DFT results

compound  symmetry  system  method  result
Ba1 Ga2 Ni1  Cmcm  +3.38% shear strain between [001] and [010]  DFT-PBEsol  electronic DOS in a window of about ±0.2 eV centered on the Fermi energy 0.597 states/eV per atom; E_strained − E_unstrained 1.755 meV atom⁻¹; shear stress 0.798 GPa
MnFe  R-3m  -  PBEsol+SOC  electronic DOS in a window of about ±0.2 eV centered on the Fermi energy 1.598 states/eV per atom; largest local magnetic moment (spin contribution) 0.256 μB; magnitude of the largest atomic orbital magnetic moment 0.004 μB
C1 Cr1 Ga1 V1  P-3m1  -  DFT (LDA)  electronic DOS in a window of about ±0.2 eV centered on the Fermi energy 0.553 states/eV per atom
Ag1 Co3 In2 Sn2  R3m  -  BEEF-vdW  electronic DOS in a window of about ±0.2 eV centered on the Fermi energy 0.542 states/eV per atom; spin polarisation near the Fermi level 9.49 %; largest local magnetic moment (spin contribution) 0.665 μB